First-principles data

Q: What does vdW-DF give for Sc4RuIr3 (I4/mmm) (remark: doubtful: it includes the strain energy of another functional's geometry)?
A: The formation energy per atom is -1.0 eV per atom.

Q: What does SevenNet-0 (machine-learned potential) give for CsTlIn2Cl4 (P2/m, monoclinic)?
A: The formation energy per atom is -1.2 eV per atom.

Q: What does r2SCAN give for Ge2N2S (I4/mmm, tetragonal)?
A: The formation energy per atom is 0.3 eV per atom.

Task: estimate the r2SCAN result for Ti2AgIn (P4/mmm, tetragonal) (remark: doubtful: it includes the strain energy of another functional's geometry).
Answer: formation energy per atom -0.1 eV per atom

Q: What does r²SCAN+SOC give for PtCdAg2 (P-6m2, hexagonal) (remark: doubtful: it includes the strain energy of another functional's geometry)?
A: The formation energy per atom is 0.0 eV per atom.

Task: estimate the PBEsol result for Sr3Ca2ZnN3Cl3 (Cm, monoclinic).
Answer: formation energy per atom -1.4 eV per atom

Task: estimate the MS-B86bl result for hafnium germanate (Cmmm, orthorhombic).
Answer: formation energy per atom -2.4 eV per atom

Q: What does r²SCAN+SOC give for HgGePAs (I2_12_12_1, orthorhombic) (remark: doubtful: it includes the strain energy of another functional's geometry)?
A: The formation energy per atom is 0.0 eV per atom.

Task: estimate the HSE06 result for TaCuSe2 (P6_3mc, hexagonal).
Answer: formation energy per atom -0.7 eV per atom

Q: What does HSE06+D3(BJ) give for WNbS4 (P-6m2, hexagonal)?
A: The formation energy per atom is -1.1 eV per atom.

Q: What does r²SCAN+SOC give for Ba2AgAuSb2 (Pc, monoclinic) (remark: doubtful: it includes the strain energy of another functional's geometry)?
A: The formation energy per atom is -1.0 eV per atom.

Q: What does RPA@r²SCAN give for YAlF6 (Fm-3m, cubic)?
A: The formation energy per atom is -4.1 eV per atom.

Task: estimate the LAK result for La2Rh4NiPdB2 (I4/mmm, tetragonal) (remark: doubtful: it includes the strain energy of another functional's geometry).
Answer: formation energy per atom -0.7 eV per atom

Task: estimate the r²SCAN+SOC result for Nb6CN5 (P-3m1, trigonal).
Answer: formation energy per atom -1.1 eV per atom

Task: estimate the MS-B86bl result for RuPt (P-3m1, trigonal).
Answer: formation energy per atom 0.0 eV per atom

Task: estimate the r2SCAN result for CsLaTi2O6 (C2/m, monoclinic).
Answer: formation energy per atom -3.2 eV per atom